Calculated properties

Calculations on Tm(SeO3)Cl (Pnma) with r2SCAN meta-GGA yield a distance to the next valence band of 0.00 eV.

Calculations on C4H5N2SCl (Cmcm) with r2SCAN+rVV10 yield a distance to the next valence band of 0.00 eV.

Calculations on Ca2NAt (P63/mmc) with r2SCAN meta-GGA yield a distance to the next valence band of 0.00 eV.

With r2SCAN+rVV10, we obtain for Li4PmTb3Te8 (R-3m) a distance to the next valence band of 0.00 eV.

With r2SCAN meta-GGA, we obtain for Ra2CePdO6 (Fm-3m) a distance to the next valence band of 0.00 eV.

Calculations on Sr3PtP2 (Pnma) with r2SCAN+rVV10 yield a distance to the next valence band of 0.00 eV.

Calculations on ordered Rb1.5K0.5WS4 (P-3m1) with r2SCAN+rVV10 yield a distance to the next valence band of 0.02 eV.

With r2SCAN+rVV10, we obtain for Cs2Hg2Te2S (C2/m) a distance to the next valence band of 0.10 eV.